Simulation summary

| crystal | symmetry | system | theory | result |
|---|---|---|---|---|
| MgZnCd2Se4 | Cm | - | MACE-MPA-0 (machine-learned potential) | arithmetic mean of the Voigt and Reuss shear moduli 16.55 GPa; isotropic Young's modulus in the Voigt–Reuss–Hill (VRH) scheme 44.17 GPa; highest Γ-point phonon frequency of the simulation cell 262.7 1/cm; Poisson's ratio (Voigt–Reuss–Hill average) 0.334; speed of sound (longitudinal, polycrystalline) 3.752 km/s; isotropic aggregate VS 1.872 km/s |
| Co3Al2Ge2 | Immm | +1% biaxial strain in (100), no Poisson relaxation | DFT (r2SCAN) | density of states N(E) averaged over approximately EF ± 0.2 eV 0.415 states/eV per atom; strain energy 2.835 meV per atom; ⟨σ∥⟩ (tension positive) 3.560 GPa |
| V3Te | Pm-3m | - | MS0 | formation enthalpy -0.13 eV atom⁻¹ |
| Nb3Co2Cu | P-3m1 | -2% [11-20] uniaxial strain | DFT (PBEsol) | softest optical mode frequency at q = 0 (negative if unstable) 110.0 1/cm |
| WRuAg2 | Cmcm | - | hybrid DFT (HSE06) | density of states N(E) averaged over approximately EF ± 0.2 eV 0.442 states/eV per atom |
| CdMg3SeTe3 | Amm2 | - | PET-OMat-S+D3(BJ) (machine-learned potential) | cell volume per atom 31.7 Å³ per atom |
| LaYGa2Zn2 | P-3m1 | - | hybrid DFT (HSE06) | computed E_gap 0.00 eV |
| CoNiB2 | Amm2 | - | MACE-MPA-0 (machine-learned potential) | compression modulus 254 GPa |
| Li6S2Se | I4/mmm | -0.75% equibiaxial strain in (001) | DFT (r2SCAN) | strain energy 0.526 meV per atom; ⟨σ∥⟩ (tension positive) -0.703 GPa |
| Mg2PdAg | P4/mmm | - | DFT (PBEsol) | ρ 6.567 g/cm^3; ⟨dNN⟩ 2.755 Å; length of lattice vector a 3.187 Å; lattice parameter c 6.545 Å; ⟨dNN⟩ (Mg site, 14-fold coordination) 2.970 Å |
| Sc3Rh3Fe2CoCd3 | Imm2 | - | optB86b-vdW | density of states N(E) averaged over approximately EF ± 0.4 eV 1.013 states/eV per atom; spin polarisation in the vicinity of the Fermi level -58.41 %; largest local spin magnetic moment μ_spin 2.176 μB |
| SrCaRu2SiGe | P4mm | - | DFT (r2SCAN) | density of states N(E) averaged over approximately EF ± 0.4 eV 0.384 states/eV per atom; highest Γ-point phonon frequency of the simulation cell 370.4 1/cm; excess enthalpy over a mechanical mixture of P4mm SrCaRu2Ge2 and P4mm SrCaRu2Si2 -4.358 meV per atom |